Computed values

formula; symmetry; case; functional; remark; result; experiment
Pd₃Se₄; C2/m; -; DFT (r2SCAN); -; "a-axis lattice constant 12.85 angstrom; cell parameter along the b axis 3.836 angstrom; c-axis lattice parameter 6.396 angstrom; mass per unit volume 7.644 g/cm3; mean nearest-neighbor separation 2.548 angstrom; interaxial angle β in the conventional cell 118.9 degrees"; -
AlAs₂B₃N₂; Pm; -; hybrid DFT (HSE06); -; calculated minimum direct band gap 0.650 eV; -
Bi2RuFeO6; P4/mmm; at 5 GPa; DFT (r2SCAN); -; ΔV/V -2.438 %; -
C₅H₄Br₂OS₂; C2/c; -; rVV10; -; bulk modulus B 15 GPa; -
Ta2Co7; C2/m; -; optB88-vdW; -; "electronic density of states near the Fermi level (within about 0.2 eV) 1.305 states/eV per atom; spin polarisation of the electronic states near the Fermi level -51.51 %; maximum spin magnetic moment on a single atom 1.034 μB"; -
CoNi₃Pd₃; R3m; -; SevenNet-0 (machine-learned potential); -; bulk modulus B 178 GPa; -
indium monobismuthide; P4/nmm; biaxially strained by +3% in the (100) plane; DFT-PBEsol; -; calculated VBM–CBM gap 0.0 eV; -
C₆H₁₈BGaO; P2₁/c; at 0.5 GPa; HSE06+D3; -; electron effective mass m* 0.88 m_e; -
Al₅CoNiRu₃; P4mm; at 8 GPa; DFT-PBEsol; -; cell volume per atom 12 Å³/atom; -
MgSeTe₃Zn₃; R3m; constrained to the MgCd₃SeTe₃ lattice; GW (G0W0@r²SCAN); -; calculated minimum direct band gap 1.950 eV; -
ordered In₀.₈Al₀.₂N; Cm; -; PET-OMat-S+D3(BJ) (machine-learned potential); -; θD from the mean sound velocity 428.4 K; -
Au2GaSn2; Cmc21; +2.4% uniaxial strain along [010]; optB88-vdW; -; electronic density of states near the Fermi level (within about 0.2 eV) 0.263 states/eV per atom; -
CoTe; I4/m; -; DFT (r2SCAN); -; cell volume per atom 19 Å³/atom; -
W2MoSe6; P-6m2; +0.75% biaxial strain in the (0001) plane; evGW0@r²SCAN; -; calculated VBM–CBM gap 1.5 eV; -
Cd₃Pd₁₈Ta₂Zn; I4mm; -; SOGGA11; doubtful: it includes the strain energy of another functional's geometry; heat of formation -0.4 eV atom⁻¹; -
B2S2O9; C2; +1.5% biaxial strain in the (001) plane, other dimensions held; HSE06+D3; -; calculated VBM–CBM gap 9.2 eV; -
AgCu2I4; P-42m; +2% biaxial strain in the (110) plane; DFT-PBEsol; -; cell volume per atom 32 Å³/atom; -
Ca₂Cl₃Cs₂FH₂; Cmme; -; DFT-PBEsol; -; heat of formation -1.9 eV atom⁻¹; -
KNaO₂Zn; C2/m; -; MACE-MPA-0 (machine-learned potential); -; "shear modulus (VRH average) 26.39 GPa; Hill Young's modulus EH 66.11 GPa; Voigt-Reuss-Hill Poisson ratio ν_VRH 0.253; longitudinal sound speed in the polycrystalline material 4.875 km/s; vt (polycrystal) 2.804 km/s; θD from the mean sound velocity 369.6 K"; -
Ce₃Te₄; I4̄3d; -; hybrid DFT (HSE06); -; calculated VBM–CBM gap 0.0 eV; -
TiSSe; Pc; -; DFT-PBEsol; -; energy relative to the ordered I212121 structure -0.253 meV per atom; -
dimercury diiodide; P6₃mc; at 0.5 GPa; r²SCAN+D3(BJ); -; "mass per unit volume 7.322 g/cm3; mean nearest-neighbor separation 2.927 angstrom; minimum distance from Hg to any other atom 2.927 angstrom"; HgI (tetragonal, I4/mmm) at ambient pressure: density = 7.7 g/cm³ (X-ray density)
CoF₆Ga; R3̄; +0.75% [0001] uniaxial strain; PBEsol+DMFT; -; "largest persistent d-electron local moment in the paramagnet 3.820 μB; largest instantaneous d-electron local moment 3.841 μB"; -
Cu₂Ge; P6̄2m; -; DFT (r2SCAN); -; calculated VBM–CBM gap 0.0 eV; -
LaSnO2Br; I4mm; -; RS-DDH; -; calculated VBM–CBM gap 3.6 eV; -
LaCuS2; P63/mmc; -; DFT (r2SCAN); -; heat of formation -1.6 eV atom⁻¹; -
AsIrTe; Pca2₁; -1.5% [010] uniaxial strain; DFT (r2SCAN); doubtful; hole effective mass (harmonic mean over directions) 0.340 m_e; -
Ba₂IrO₄; I4/mmm; -; SevenNet-l3i5 (machine-learned potential); -; cell volume per atom 16 Å³/atom; -
Fe₅Ni₄Si₃; Imm2; -; DFT-PBEsol; -; net spin moment 1.0 μB per atom; -
IrMo₄RhTaW; Pmm2; -; WC; -; calculated VBM–CBM gap 0.0 eV; -
Fe3MnNi8; C2/m; -; MEAM (force field); -; cell volume per atom 11 Å³/atom; -
ordered Sn₂.₅Si₀.₅C₂; R3m; at 4 GPa; rev-vdW-DF2; doubtful: the k-mesh, or the interpolation on it, may be too coarse; electronic density of states near the Fermi level (within about 0.2 eV) 0.381 states/eV per atom; -